Calculated properties

crystal & symmetry & functional & bulk elastic modulus [GPa] \\
\hline
Li$_2$CaPbCl$_6$ & R3, no. 146 & PET-OMAD-S (machine-learned potential) & 24 \\
TaSi$_6$C$_3$Ge$_4$ & R3m, no. 160 & PET-MAD-S 1.6 (machine-learned potential) & 114 \\
HfRh$_2$Cu & P4/mmm, no. 123 & GGA-PBEsol & 218 \\
Y$_2$TeS & P6$_3$/mmc, no. 194 & GGA-PBEsol & 84 \\